HZO (Pc, No. 7), silicon-scandium pair (Si(Hf)–Sc(Hf)), polar orthorhombic phase, Hf and Zr in alternate (001) planes, charge 0, spin 1/2, about C1 symmetry, nucleus: Sc with 7 O at 2.04 to 2.80 Å, part of the defect, 2.8 Å from the atom with the most spin; hybrid DFT (HSE06) (remark: transition-metal guests' couplings missed their lab check; a lower, rearranged state exists); a_iso(⁴⁵Sc) -2.99 MHz; ⁴⁵Sc dipolar hyperfine coupling constant T (A∥ = a_iso + 2T) 0.70 MHz
m-zirconium dioxide, tantalum-scandium pair (Ta(Zr)–Sc(Zr)), charge +1, spin 1/2, about C1 symmetry, nucleus: Sc with 7 O at 2.06 to 2.27 Å, part of the defect, 2.14 Å from the atom with the most spin; PBEsol on HSE06 geometries (remark: transition-metal guests' couplings missed their lab check); a_iso(⁴⁵Sc) -9.15 MHz; ⁴⁵Sc dipolar hyperfine coupling constant T (A∥ = a_iso + 2T) 0.26 MHz
monoclinic HfO2 (P21/c), Sc on Hf's site next to Ta on Hf's site, charge +1, spin 1/2, about C1 symmetry, nucleus: Sc with 7 O at 2.05 to 2.31 Å, part of the defect, 2.19 Å from the atom with the most spin; r²SCAN on HSE06 geometries (remark: transition-metal guests' couplings missed their lab check); a_iso(⁴⁵Sc) -13.8 MHz; ⁴⁵Sc dipolar hyperfine coupling constant T (A∥ = a_iso + 2T) -0.31 MHz